Computed values

1. rutile SnO2 [P42/mnm], Ir on Sn's site, charge +1, spin 1, about D2h symmetry, nucleus: Sn with 6 O at 2.06 to 2.07 Å, 4.77 Å from the atom with the most spin, mean of 4 alike: r2SCAN on HSE06 geometries net spin on the atom (in its Voronoi cell) 0.000 electrons
2. AlN, pair made of silicon substituting for aluminum and carbon substituting for nitrogen, charge +1, spin 1/2, about Cs symmetry, nucleus: Al with 4 N at 1.88 to 1.94 Å, 2.95 Å from the atom with the most spin: DD-PBE0 on HSE06 geometries net spin on the atom (in its Voronoi cell) 0.000 electrons
3. cubic Y₂O₃ [No. 206], pair made of the yttrium vacancy and fluorine substituting for oxygen, charge -1, spin 1/2, on the Y site with 6 O at a mean 2.28 Å, about C1 symmetry, nucleus: Y with 6 O at 2.11 to 2.40 Å, 2.4 Å from the atom with the most spin: DD-PBE0 on HSE06 geometries (remark: this charge is never the stable one) net spin on the atom (in its Voronoi cell) -0.005 electrons
4. Ge, pair made of the vacancy and a substitutional nitrogen atom, at the measured lattice, charge -2, spin 1/2, about Cs symmetry, nucleus: Ge with 4 Ge at 2.46 to 2.53 Å, 2.53 Å from the atom with the most spin, mean of 2 alike: DD-PBE0 on HSE06 geometries (remark: probably depends on the cell's size; sensitive to the k-mesh) net spin on the atom (in its Voronoi cell) 0.064 electrons
5. HfZrO4 [Pc], Ga on Hf's site next to interstitial H, polar orthorhombic phase, Hf and Zr in alternate (001) planes, charge +1, spin 1/2, about C1 symmetry, nucleus: Hf with 7 O at 2.02 to 2.23 Å, 2.02 Å from the atom with the most spin: r2SCAN on HSE06 geometries (remark: a lower, rearranged state exists) net spin on the atom (in its Voronoi cell) -0.016 electrons
6. monoclinic HfO2 [P21/c], Ba on Hf's site next to Ta on Hf's site, charge -2, spin 1/2, about C1 symmetry, nucleus: Hf with 7 O at 2.05 to 2.25 Å, 3.49 Å from the atom with the most spin: HSE net spin on the atom (in its Voronoi cell) 0.003 electrons, net d spin on the atom (in its PAW sphere) 0.003 electrons
7. zinc-blende GaAs [F-43m], Mn on Ga's site, charge -1, spin 5/2, about Td symmetry, nucleus: Ga with 4 As at 2.45 to 2.46 Å, 6.93 Å from the atom with the most spin, mean of 12 alike: PBEsol on HSE06 geometries net spin on the atom (in its Voronoi cell) 0.000 electrons
8. 4H-SiC [No. 186], pair made of titanium substituting for silicon and chlorine substituting for carbon, 4H polytype, charge +2, spin 1/2, on the quasi-cubic site of C and the quasi-cubic site of Si, about Cs symmetry, nucleus: Ti with 4 C at 1.96 to 2.34 Å, 1 Cl at 2.42 Å and 1 Si at 2.62 Å, part of the defect and with the most spin: DD-PBE0 on HSE06 geometries net spin on the atom (in its Voronoi cell) 0.702 electrons
9. Si, pair made of oxygen at an interstitial site and a substitutional selenium atom, charge +1, spin 1/2, about Cs symmetry, nucleus: Si with 3 Si at 2.34 Å and 1 Se at 2.43 Å, 4.22 Å from the atom with the most spin: PBEsol on HSE06 geometries (remark: probably depends on the cell's size) net spin on the atom (in its Voronoi cell) 0.056 electrons
10. hexagonal La₂O₃ [No. 164], pair made of nitrogen substituting for oxygen and germanium substituting for lanthanum, charge +1, spin 1/2, on the O site with 4 La at a mean 2.39 Å, about C1 symmetry, nucleus: La with 7 O at 2.34 to 2.88 Å and 1 N at 3.04 Å, 3.04 Å from the atom with the most spin: HSE (remark: this charge is never the stable one) net spin on the atom (in its Voronoi cell) -0.004 electrons, net d spin on the atom (in its PAW sphere) -0.002 electrons
11. ZnO, molybdenum substituting for zinc, charge +2, spin 1, about C3v symmetry, nucleus: Mo with 5 O at 1.91 to 2.19 Å, part of the defect and with the most spin: r2SCAN on HSE06 geometries net spin on the atom (in its Voronoi cell) 1.591 electrons
12. α-Al2O3 [R-3c], vanadium (V, which isn't a vacancy) on Al's site, charge +1, spin 1/2, about C1 symmetry, nucleus: Al with 6 O at 1.85 to 1.96 Å, 3.28 Å from the atom with the most spin: HSE net spin on the atom (in its Voronoi cell) 0.003 electrons, net s spin on the atom (in its PAW sphere) 0.001 electrons, net p spin on the atom (in its PAW sphere) 0.002 electrons, net d spin on the atom (in its PAW sphere) 0.001 electrons
13. InP, pair made of hydrogen at an interstitial site and the indium vacancy, charge -1, spin 1/2, about Cs symmetry, nucleus: P with 4 In at 2.56 to 2.57 Å, 4.06 Å from the atom with the most spin, mean of 2 alike: r2SCAN on HSE06 geometries net spin on the atom (in its Voronoi cell) 0.046 electrons
14. zinc-blende GaP [F-43m], N on P's site next to S on P's site, charge 0, spin 1/2, about Cs symmetry, nucleus: Ga with 1 N at 2.03 Å and 3 P at 2.39 to 2.42 Å, 3.28 Å from the atom with the most spin, mean of 2 alike: PBEsol on HSE06 geometries (remark: this charge is never the stable one) net spin on the atom (in its Voronoi cell) 0.033 electrons
15. C [Fd-3m], Mg on C's site next to N on C's site, charge +1, spin 1, about C3v symmetry, nucleus: C with 3 C at 1.48 to 1.49 Å and 1 Mg at 1.87 Å, with the most spin, mean of 3 alike: r2SCAN on HSE06 geometries net spin on the atom (in its Voronoi cell) 0.385 electrons
16. monoclinic ZrO₂ [No. 14], iridium substituting for zirconium, charge 0, spin 1/2, about C1 symmetry, nucleus: Ir with 6 O at 1.94 to 2.12 Å, part of the defect and with the most spin: DD-PBE0 on HSE06 geometries net spin on the atom (in its Voronoi cell) 0.739 electrons